* rhombohedral CaMgSeS (space group R3m), (10-17) surface: r2SCAN+rVV10 surface energy γ 0.8 J/m^2
* triclinic Mg6Zn7InTe7Se7 (space group P1), (0 1 0) surface: r2SCAN meta-GGA surface energy γ 0.5 J/m^2
* cubic Mg7VO8 (space group Fm-3m), (1 0 0) surface: r2SCAN meta-GGA (remark: may be polar) surface energy γ 1.1 J/m^2
* Cs2SnGeBr6 (space group R3), (01-12) surface: r2SCAN+rVV10 surface energy γ 0.2 J/m^2
* cubic ordered Hg0.25Cd0.75S (space group P-43m), (1 0 0) surface: r2SCAN+rVV10 surface energy γ 0.5 J/m^2
* hexagonal Na3RhAu2Sn3 (space group P-62m), (20-21) surface: r2SCAN meta-GGA surface energy γ 0.6 J/m^2
* orthorhombic Cs2Sc4O7 (space group Cmc21), (0 0 1) surface: r2SCAN+rVV10 surface energy γ 0.5 J/m^2
* orthorhombic K2HfO3 (space group Cmcm), (3 1 1) surface: r2SCAN meta-GGA surface energy γ 0.6 J/m^2
* orthorhombic Sc2B3C (space group Cmcm), (0 1 0) surface: r2SCAN meta-GGA surface energy γ 1.9 J/m^2
* triclinic LiScHf4Zr15O39 (space group P1), (1 0 -1) surface: r2SCAN meta-GGA surface energy γ 1.3 J/m^2
* monoclinic ZnGaAl2SiN5 (space group P21), (1 0 -1) surface: r2SCAN meta-GGA surface energy γ 2.2 J/m^2
* MgWN2 (space group P63/mmc), (10-11) surface: r2SCAN+rVV10 surface energy γ 3.4 J/m^2
* rhombohedral Y2RuIr3 (space group R-3m), (10-14) surface: r2SCAN meta-GGA surface energy γ 2.2 J/m^2
* rhombohedral Tl2Mg24Te13Se13 (space group R3), (10-11) surface: r2SCAN meta-GGA surface energy γ 0.4 J/m^2
* tetragonal HfNi4As2 (space group P42/mnm), (2 0 1) surface, spin-restricted: r2SCAN meta-GGA surface energy γ 1.6 J/m^2
* RuIr2B2 (space group P63/mmc), (20-21) surface: r2SCAN meta-GGA surface energy γ 2.3 J/m^2
* hexagonal HfTaN2 (space group P63/mmc), (10-13) surface: r2SCAN meta-GGA surface energy γ 1.6 J/m^2
* cubic ordered In0.75Al0.25As (space group P-43m), (1 1 0) surface: r2SCAN meta-GGA surface energy γ 0.6 J/m^2
* tetragonal SrNiGa3 (space group I4mm), (1 0 3) surface, spin-restricted: r2SCAN meta-GGA surface energy γ 1.0 J/m^2
* rhombohedral PtRuP8F24 (space group R3m), (11-23) surface: r2SCAN+rVV10 surface energy γ 0.1 J/m^2
* tetragonal Ba5Pt2Ga2O5 (space group P4/mmm), (1 1 2) surface: r2SCAN meta-GGA surface energy γ 0.6 J/m^2
* monoclinic MnRhPdIn (space group P21/m), (1 2 -2) surface: r2SCAN meta-GGA surface energy γ 1.4 J/m^2
* cubic RbBaPdTaO6 (space group F-43m), (1 1 1) surface: r2SCAN+rVV10 (remark: may be polar) surface energy γ 1.6 J/m^2
* KTl3In4Te8 (space group P422), (110) surface: r2SCAN+rVV10 surface energy γ 0.3 J/m^2